crystal; symmetry; case; functional; remark; result
C5H8BrIN2OSe; No. 2; -; rVV10; -; "isotropic shear modulus μ (Hill approximation) 5.61 GPa; Hill-averaged Young's modulus 14.92 GPa; Poisson's ratio from the Hill-averaged bulk and shear moduli 0.330"
IrPtNi2Al4; I4mm; -; AM05; -; calculated band gap 0.00 eV
Na2TlNbO4; No. 121; -; DFT-LDA; -; calculated lowest direct bandgap 3.503 eV
hexagonal WC; P-6m2; -; HSEsol; -; DOS near E_F (about ±0.2 eV) 0.092 states/eV per atom
Ga2Al5Sb7; No. 160; under biaxial strain of +1% in the (0001) plane; DFT (PBEsol); -; calculated band gap 0.39 eV
Y5NiSe4; No. 87; -; MACE-MPA-0 (machine-learned potential); -; "isotropic shear modulus μ (Hill approximation) 37.78 GPa; Hill-averaged Young's modulus 94.76 GPa; C11 123.0 GPa; C12 36.72 GPa; C13 25.61 GPa; C33 157.9 GPa"
MgIn2Se2Te2; C2; -2.4% biaxial strain in the (001) plane; SevenNet-0 (machine-learned potential); -; "elastic strain energy 6.249 meV/atom; average in-plane stress (σ_xx + σ_yy)/2 (tensile > 0) -1.244 GPa"
MgVF5; No. 15; -; Hartree-Fock; -; largest atomic spin magnetic moment 1.901 Bohr magnetons
Zr6RuRh; No. 139; -; BLYP; -; DOS near E_F (about ±0.2 eV) 1.119 states/eV per atom
CaHfPb2O6; P4mm; -; SCAN; doubtful; orientationally averaged effective hole mass (harmonic average) 1.759 mₑ
TiWS2Se2; No. 164; under biaxial strain of +0.5% in the (0001) plane; r2SCAN meta-GGA; -; DOS near E_F (about ±0.4 eV) 0.257 states/eV per atom
VTaCTe2; No. 156; -; rev-vdW-DF2; -; DOS near E_F (about ±0.2 eV) 0.386 states/eV per atom
Zr3Mo13; No. 38; -; PET-MAD-S 1.6 (machine-learned potential); without LO-TO splitting; highest phonon wavenumber at q = 0 (without LO–TO splitting) 255 cm^-1
Ba2MgSb2; No. 164; -; r2SCAN meta-GGA; -; enthalpy of formation -0.82 eV per atom
Fe2IrB3; R32; -; PET-OMat-S (machine-learned potential); -; cell volume per atom 9.1 Å³/atom
Cu2CdZrTe4; No. 39; -; PET-MAD-S 1.6 (machine-learned potential); -; enthalpy of formation -0.40 eV per atom
ScAgLiAl; F-43m; -; HSE06 hybrid DFT; -; "isotropic shear modulus μ (Hill approximation) 54.36 GPa; Hill-averaged Young's modulus 132.6 GPa; C11 118.4 GPa; C12 59.16 GPa; C44 81.56 GPa; Poisson's ratio from the Hill-averaged bulk and shear moduli 0.220"
InAlSe2; R-3m; -; SevenNet-0 (machine-learned potential); -; bulk modulus B_0 41 GPa
Na2HCl; No. 123; -; r2SCAN meta-GGA; -; lowest zone-centre optic mode frequency (negative when imaginary) -59.36 cm^-1
PtPd2Au; No. 123; -; HSE06 hybrid DFT; -; cell volume per atom 15.6 Å³/atom
InAsS2; No. 166; -; MACE-MPA-0 (machine-learned potential); -; "isotropic shear modulus μ (Hill approximation) 20.98 GPa; Hill-averaged Young's modulus 56.82 GPa; C11 81.43 GPa; C12 43.25 GPa; C13 32.43 GPa; C33 259.7 GPa"
Cs2O; No. 166; -; rev-vdW-DF2; -; cell volume per atom 33.3 Å³/atom
Ni3In; No. 221; AFM stacking of FM (111) layers; TM; -; largest atomic spin magnetic moment 0.003 Bohr magnetons
W2CoNiAl4; No. 99; -; DFT (PBEsol); -; "DOS near E_F (about ±0.2 eV) 0.553 states/eV per atom; isotropic shear modulus μ (Hill approximation) 84.60 GPa; Hill-averaged Young's modulus 221.8 GPa; C11 371.0 GPa; C12 92.55 GPa; C13 147.3 GPa"